First-principles data

Within HSE06, BaMgF2 (R-3m) is found to have a calculated band gap Eg of 0.00 eV. Au3AgCu2 (P4/mmm) was studied in EAM (force field) (remark: without LO-TO splitting), where its ω_max(Γ) equals 193 cm-1.